First-principles data

* gas-phase dissociative ionization e⁻ + WCl5(NHMe2) → WCl5⁺ + HNMe2 + 2 e⁻: r2SCAN-D4//ωB97X-D3(BJ) (remark: not checked against measurements) thermochemical threshold energy at 0 K 9.62 eV
* a-SiO2 with Si-CH3 species at an areal density of 4.1 nm⁻², etch step (*O)3Si(CH3) + HCl(g) → (*O)3SiCl + CH4(g) (HCl replacing CH3), four-coordinate Si site, Si-O = 1.61/1.64/1.66 Å and Si-C = 1.84 Å in the initial state, 1.84 Å bond dissociates, 1.45 nm² periodic cell: HSE06-D3(BJ)//r2SCAN+rVV10 with a CCSD(T) cluster correction (remark: not checked against measurements; may include the release of crowding strain; one patch of a glass that a learned potential made; one site of one small amorphous model) reaction energy (from the separated reactants to the separated products) -1.00 eV, reaction energy (from the separated reactants to the adsorbed products, before desorption) -1.23 eV, desorption energy of the gaseous product 0.23 eV
* single gas-phase pair of neutral Mg and P atoms, lowest unrestricted SCF solution located: scalar-relativistic Hartree-Fock (remark: unlike r2SCAN's) net number of unpaired spins (0.125 Å apart) 1, net number of unpaired spins (0.15 Å apart) 1, net number of unpaired spins (0.45 Å apart) 3, net number of unpaired spins (2 Å apart) 3, net number of unpaired spins (2.2 Å apart) 3
* aqueous cleavage of the Ti-O bond of Ti(OH)3-OSi(OH)3 (a cluster model of a silicate of Ti) by acid hydrolysis with H3O⁺, 3 additional explicit water molecules, 1 M etchant, hydrolysis: LC-ωPBE-D3(BJ)/SMD//B3LYP-D4 (remark: this method missed its lab check; includes the metal's uptake of water; the metal may hold too few waters; forms with a further bridge, which can be much lower, were left out) Gibbs energy of the reactant complex relative to the separated reactants (25 °C) 6.1 kJ/mol, Gibbs energy of the transition state relative to the separated reactants (Ti-O breaks, 25 °C) 38.2 kJ/mol, Gibbs energy of the product complex relative to the separated reactants (25 °C) 25.3 kJ/mol
* amorphous multicomponent oxide with In, Ga and Zn cations in a mole ratio of 10:1:1, In atom (bonded to 5 O at 2.08 to 2.29 Å), no defects, quench #2: r2SCAN meta-GGA (remark: such values missed their lab check, which had only other elements; a learned potential made the glass) quadrupole coupling C_Q of ¹¹⁵In 126 MHz, field-gradient asymmetry η 0.67
* decomposition of adsorbed Mo(OH)Cl2 to adsorbed MoCl2 and OH over the Mo/N-terminated (001) surface of β-Mo2N: r2SCAN+rVV10//rev-vdW-DF2 (remark: the same calculation in rev-vdW-DF2 missed its lab check) activation barrier from the adsorbed reactant 0.64 eV
* a free-standing (101) film of 8 cation layers cut from polar orthorhombic (Pca21) HfO2, polar axis c, with 3 × (O added as a peroxide) on each face per 36 Å² cell: r2SCAN+rVV10 (remark: not checked against measurements; it may have no barrier to the lower form; only metastable) change from the bulk in the spacing between cation layers 1 and 2 (counted from the polarization's positive face) 4.3 %, change from the bulk in the spacing between cation layers 2 and 3 (counted from the polarization's positive face) -0.6 %, change from the bulk in the spacing between cation layers 3 and 4 (counted from the polarization's positive face) 0.8 %, change from the bulk in the spacing between cation layers 4 and 5 (counted from the polarization's positive face) 0.6 %, change from the bulk in the spacing between cation layers 5 and 6 (counted from the polarization's positive face) 4.4 %, change from the bulk in the spacing between cation layers 6 and 7 (counted from the polarization's positive face) 1.2 %
* amorphous In-Ga-Zn oxide (In:Ga:Zn = 3:2:1), O atom (bonded to 3 In; to 4 In without the defect; 2.91 Å from the defect) at interstitial H (charge -1; as a hydroxyl; nearest metals Ga at 2.3 Å, Zn at 2.5 Å, Ga at 2.6 Å, In at 2.8 Å and In at 2.8 Å): r2SCAN meta-GGA (remark: not checked against measurements; a learned potential made the glass; metals trap two of the electrons, and in HSE06 such forms are almost never as stable as charge +1; includes a lasting rearrangement of the glass; without the cell's charged background, about 0.2 eV higher per unit of positive charge; with the core hole its sign may differ) initial-state O 1s binding-energy shift (relative to its element's mean in the defect-free film) -0.48 eV, initial-state O 1s binding-energy shift (relative to the same atom without the defect) -0.34 eV
* the reaction Al(acac)I2* → Al(acac)I* + I* on Al-terminated θ-CuAl2(001), acac: acetylacetonate: rev-vdW-DF2 (remark: this method puts whole depositions too far uphill; an adsorbate has partly split; the surface itself rearranges) reaction energy (each species adsorbed separately) -0.15 eV
* 180° (010) wall between ferroelectric domains of Pca21 orthorhombic Hf0.375Zr0.625O2, tetragonal pattern in antiphase across the wall, in-register polar layers, local Pbca (space group 61) arrangement, 168-site random-alloy model, one configuration only: HSE06 on r2SCAN+rVV10 geometries (remark: not checked against measurements) wall energy 0.0 mJ/m², mean barrier for the wall to move one step, held flat (with oxygen staying in its cation tetrahedron) 514 mJ/m²
* reduced-density amorphous InGaZnO4 (ρ = 4.75 g cm⁻³), O atom (bonded to 2 In and 1 Ga; 3.47 Å from the defect) at an O vacancy (charge +2; the missing O was bonded to 2 In and 1 Ga; nearest metals Ga at 1.7 Å, In at 2.5 Å, In at 2.7 Å, Zn at 3.1 Å and In at 3.4 Å): r2SCAN meta-GGA (remark: not checked against measurements; a learned potential made the glass; without the cell's charged background, about 0.2 eV higher per unit of positive charge; with the core hole its sign may differ) initial-state O 1s binding-energy shift (relative to its element's mean in the defect-free film) 0.04 eV, initial-state O 1s binding-energy shift (relative to the same atom without the defect) 0.21 eV
* H2O2-induced Ge–Si bond oxidation with F⁻ participation in aqueous medium for a cluster mimicking SiGe (GeH2(SiH3)-SiH3), stepwise oxidation mechanism, with 3 additional explicit waters, etchant as a preformed complex at 1 M: LC-ωPBE-D3(BJ)/SMD//B3LYP-D4 (remark: this method missed its lab check) Gibbs energy of the reactant complex relative to the separated reactants (25 °C) 24.0 kJ/mol, Gibbs energy of the first transition state relative to the separated reactants (Si-F forms, 25 °C) 49.6 kJ/mol, Gibbs energy of the first intermediate relative to the separated reactants (with the bond whole, 25 °C) 50.5 kJ/mol, Gibbs energy of the second transition state relative to the separated reactants (Ge-Si breaks, 25 °C) 76.0 kJ/mol, Gibbs energy of the second intermediate relative to the separated reactants (with the bond broken and nothing in its place, 25 °C) 72.6 kJ/mol, Gibbs energy of the third intermediate relative to the separated reactants (with the bond broken and nothing in its place, 25 °C) 69.2 kJ/mol
* gas-phase dissociation Sn(OtBu)4 → Sn(OtBu)3 + OtBu: PBE0-D3(BJ)//ωB97X-D3(BJ) (remark: not checked against measurements) bond dissociation energy at 0 K 3.15 eV
* beta-Si3N4 (P63/m), Al on Si's site next to interstitial O, charge -1: r2SCAN meta-GGA (remark: such values missed their lab check) initial-state Si 2p binding-energy shift from the perfect crystal (one atom 3.0 Å from the defect's centre) -0.79 eV, initial-state Si 2p binding-energy shift from the perfect crystal (mean over 2 atoms 3.1 Å from the defect's centre) -0.77 eV, initial-state N 1s binding-energy shift from the perfect crystal (mean over 2 atoms 3.4 Å from the defect's centre) -0.45 eV, initial-state Si 2p binding-energy shift from the perfect crystal (one atom 3.7 Å from the defect's centre) -0.28 eV
* gas-phase reaction GeH2(C2H4) → GeH2 + C2H4: a collision-limit estimate on PBE0-D3(BJ) (remark: not checked against measurements) log10 of an upper bound on the high-pressure rate constant in s⁻¹ (200 °C) 7.0, log10 of an upper bound on the high-pressure rate constant in s⁻¹ (300 °C) 8.7, log10 of an upper bound on the high-pressure rate constant in s⁻¹ (400 °C) 9.9
* Ir (Fm-3m), cleavage on the (100) plane, cut across the 1.92 Å interlayer gap: r2SCAN meta-GGA (remark: not checked against measurements) relaxed work of separation (both faces together, in the 1×1 cell) 6.35 J/m², rigid work of separation (both faces together, unrelaxed) 6.64 J/m², peak traction (in rigid separation) 48.5 GPa, opening at the peak traction 0.52 Å, rigid work of separation per broken bond 0.77 eV
* wurtzite Al0.67Sc0.33N with Hf on 6.25% of the cation sites and compensating vacancies on 2.08% of the cation sites, stress-free, one quasi-random Al28Sc16Hf3N48 cell: r2SCAN meta-GGA (remark: not checked against measurements) lattice constant a 3.312 Å, lattice constant c 4.970 Å
* P21/c ZrO2 with 6.25% of the cations replaced by Ti, polar-phase (111) in-plane lattice, ε_∥ = -1%, this phase in its lowest-energy epitaxial orientation, single quasirandom Zr30Ti2O64 supercell: DFT (PBEsol) (remark: not checked against measurements; the monoclinic phase is strongly distorted) shortest edge of the pseudocubic cell 5.054 Å, middle edge of the pseudocubic cell 5.157 Å, longest edge of the pseudocubic cell 5.368 Å
* amorphous Ta50Si20N30 with one added Zn atom, atom relaxed after insertion at the largest voids, unweighted mean over sites: RPBE on r2SCAN geometries (remark: not checked against measurements; a learned potential made the glass) solution energy (against bulk Zn) 0.86 eV
* clean In2O3(111) surface of the bixbyite phase, reaction In* + 3 HCl(g) + 2 CH3CN(g) → In vacancy holding 3 H + InCl3(CH3CN)2(g) at a top In atom (originally bonded to 5 O), 1.78 nm² surface cell: RPBE//r2SCAN+rVV10 (remark: not checked against measurements) overall reaction energy per atom removed -2.34 eV
* an O vacancy near the interface of amorphous HfO2 on monolayer MoS2, 4.2 Å into the amorphous HfO2 from interface 1, at a site bonded to 3 Hf: HSE06+D3(BJ) (remark: one site in one model) net spin moment (charge state +1) 1 μB, shortest distance across the vacancy, Hf-Hf (charge state +1) 3.43 Å, largest Hirshfeld spin of one atom, on Hf (charge state +1) 0.30 μB
* CuAl2-type Cr2B, r2SCAN-optimized geometry: LAK (remark: the lattice has imaginary phonons at 295 K in one or more functionals) mean Fermi velocity 3.54 ×10⁵ m/s
* hydroxylated m-ZrO2(-111) surface (4.5 bridging OH/nm²), reaction O-H* + MoOF4 → O-MoOF3* + HF, 1.33 nm² supercell: r2SCAN+rVV10 (remark: other bonds change too) length of the new Mo-O bond in the product 1.76 Å
* chlorine adatom on the silicon-terminated NbSi2(10-12) surface: optB88-vdW//rev-vdW-DF2 (remark: the same calculation in rev-vdW-DF2 missed its lab check on binding energies) harmonic free energy of adsorption at 10 Pa (200 °C) -2.66 eV, harmonic free energy of adsorption at 10 Pa (300 °C) -2.45 eV, harmonic free energy of adsorption at 10 Pa (400 °C) -2.24 eV